DFT results

## 2H-molybdenum(IV) sulfide (P6<sub>3</sub>/mmc), vacancy–hydrogen defect pair (V<sub>Mo</sub>–H<sub>i</sub>)
r²SCAN results
remark: v_Mo–H_i(-3) may not be converged
binding energy of the complex for V<sub>Mo</sub>[-2] + H<sub>i</sub>[-1] → (V<sub>Mo</sub>–H<sub>i</sub>)[-3] (energy cost of separating the pair): 1.79 eV

## B4 zinc monoxide, sulfur–tin defect pair (S<sub>O</sub>–Sn<sub>Zn</sub>)
PBE0 results
binding energy of the complex for S<sub>O</sub>[0] + Sn<sub>Zn</sub>[+2] → (S<sub>O</sub>–Sn<sub>Zn</sub>)[+2] (energy cost of separating the pair): 0.05 eV

## diamond cubic elemental silicon (Fd-3m), gold–oxygen defect pair (Au<sub>Si</sub>–O<sub>i</sub>)
r²SCAN results
binding energy of the complex for Au<sub>Si</sub>[+1] + O<sub>i</sub>[0] → (Au<sub>Si</sub>–O<sub>i</sub>)[+1] (energy cost of separating the pair): 0.55 eV
binding energy of the complex for Au<sub>Si</sub>[0] + O<sub>i</sub>[0] → (Au<sub>Si</sub>–O<sub>i</sub>)[0] (energy cost of separating the pair): 0.49 eV
binding energy of the complex for Au<sub>Si</sub>[-1] + O<sub>i</sub>[0] → (Au<sub>Si</sub>–O<sub>i</sub>)[-1] (energy cost of separating the pair): 0.47 eV

## m-hafnium dioxide, sulfur–oxygen defect pair (S<sub>O</sub>–O<sub>i</sub>)
PBE0 results
binding energy of the complex for S<sub>O</sub>[0] + O<sub>i</sub>[-2] → (S<sub>O</sub>–O<sub>i</sub>)[-2] (energy cost of separating the pair): 0.57 eV

## zinc-blende indium monophosphide (F-43m), sulfur–sulfur defect pair (S<sub>P</sub>–S<sub>P</sub>)
HSE06 results
binding energy of the complex for Fermi energy at the valence band edge (energy cost of separating the pair): -0.28 eV
binding energy of the complex for Fermi energy at mid-gap (energy cost of separating the pair): -0.28 eV
binding energy of the complex for Fermi energy at the conduction band edge (energy cost of separating the pair): -0.28 eV
binding energy of the complex for neutral pair from neutral constituents (energy cost of separating the pair): -0.28 eV

## 2H-tungsten(IV) sulfide, nitrogen–vacancy defect pair (N<sub>S</sub>–V<sub>W</sub>)
r²SCAN results
remark: N_S–v_W(-3) may not be converged
binding energy of the complex for N<sub>S</sub>[-1] + V<sub>W</sub>[-2] → (N<sub>S</sub>–V<sub>W</sub>)[-3] (energy cost of separating the pair): -1.04 eV

## zinc-blende gallium monophosphide, nitrogen–oxygen defect pair (N<sub>P</sub>–O<sub>P</sub>)
HSE06 results
binding energy of the complex for N<sub>P</sub>[0] + O<sub>P</sub>[+1] → (N<sub>P</sub>–O<sub>P</sub>)[+1] (energy cost of separating the pair): 0.18 eV
binding energy of the complex for N<sub>P</sub>[0] + O<sub>P</sub>[0] → (N<sub>P</sub>–O<sub>P</sub>)[0] (energy cost of separating the pair): 0.26 eV
binding energy of the complex for N<sub>P</sub>[0] + O<sub>P</sub>[-1] → (N<sub>P</sub>–O<sub>P</sub>)[-1] (energy cost of separating the pair): 0.35 eV

## 4H-SiC (P63mc), Be on Si's site next to Mg on Si's site
HSE06 results
binding energy of the complex for Fermi energy at the valence band edge (energy cost of separating the pair): 0.45 eV
binding energy of the complex for Fermi energy at mid-gap (energy cost of separating the pair): -0.79 eV
binding energy of the complex for neutral pair from neutral constituents (energy cost of separating the pair): 0.77 eV

## zinc-blende aluminium arsenide (F-43m), oxygen–tellurium defect pair (O<sub>As</sub>–Te<sub>As</sub>)
HSE06 results
binding energy of the complex for Fermi energy at the valence band edge (energy cost of separating the pair): -0.19 eV

## beta-Ga2O3 (C2/m), Li on Ga's site next to Sn on Ga's site
HSE06 results
binding energy of the complex for Fermi level at the host's own trapped hole's level (energy cost of separating the pair): -0.06 eV
binding energy of the complex for Fermi energy at mid-gap (energy cost of separating the pair): 0.97 eV
binding energy of the complex for Fermi energy at the conduction band edge (energy cost of separating the pair): 0.97 eV
binding energy of the complex for neutral pair from neutral constituents (energy cost of separating the pair): 3.38 eV

## alpha-quartz silicon(IV) oxide, magnesium–potassium defect pair (Mg<sub>Si</sub>–K<sub>i</sub>)
HSE06 results
remark: the host may rearrange around Mg_Si–K_i(+1); Mg_Si–K_i(+1) may not be converged; the host may rearrange around Mg_Si(0)
binding energy of the complex for Mg<sub>Si</sub>[0] + K<sub>i</sub>[+1] → (Mg<sub>Si</sub>–K<sub>i</sub>)[+1] (energy cost of separating the pair): 1.91 eV

## cubic indium sesquioxide, titanium–hydrogen defect pair (Ti<sub>In</sub>–H<sub>i</sub>)
PBE0 results
binding energy of the complex for Ti<sub>In</sub>[+1] + H<sub>i</sub>[+1] → (Ti<sub>In</sub>–H<sub>i</sub>)[+2] (energy cost of separating the pair): -0.24 eV

## zinc-blende SiGe (F-43m), interstitial O next to interstitial O, an ordered alloy
r²SCAN results
binding energy of the complex for O<sub>i</sub>[0] + O<sub>i</sub>[0] → (O<sub>i</sub>–O<sub>i</sub>)[0] (energy cost of separating the pair): 0.58 eV

## alpha-quartz germanium oxide (P3<sub>1</sub>21), hafnium–hafnium defect pair (Hf<sub>Ge</sub>–Hf<sub>Ge</sub>)
HSE06 results
binding energy of the complex for Fermi level at the host's own trapped hole's level (energy cost of separating the pair): 0.32 eV
binding energy of the complex for Fermi energy at mid-gap (energy cost of separating the pair): -0.15 eV
binding energy of the complex for Fermi energy at the conduction band edge (energy cost of separating the pair): -0.15 eV
binding energy of the complex for neutral pair from neutral constituents (energy cost of separating the pair): -0.15 eV

## indium gallium zinc oxide (InGaZnO<sub>4</sub>) (P2/m), fluorine–hydrogen defect pair (F<sub>i</sub>–H<sub>i</sub>), an ordered alloy
HSE06 results
remark: F_i can rearrange into a lower defect
binding energy of the complex for F<sub>i</sub>[0] + H<sub>i</sub>[+1] → (F<sub>i</sub>–H<sub>i</sub>)[+1] (energy cost of separating the pair): 0.41 eV
binding energy of the complex for F<sub>i</sub>[-1] + H<sub>i</sub>[+1] → (F<sub>i</sub>–H<sub>i</sub>)[0] (energy cost of separating the pair): 0.76 eV

## diamond-cubic germanium, carbon–oxygen defect pair (C<sub>Ge</sub>–O<sub>i</sub>)
HSE06 results
binding energy of the complex for Fermi energy at the valence band edge (energy cost of separating the pair): 0.51 eV
binding energy of the complex for Fermi energy at mid-gap (energy cost of separating the pair): 0.51 eV
binding energy of the complex for Fermi energy at the conduction band edge (energy cost of separating the pair): 0.51 eV
binding energy of the complex for neutral pair from neutral constituents (energy cost of separating the pair): 0.51 eV